| crystal | space group | system | theory | DOS near EF (about ±0.2 eV) [states/eV per atom] |
|---|---|---|---|---|
| (010) NiAuSn2 surface | Pmmn | 9.0 Å thick | HSE03 | 0.398 |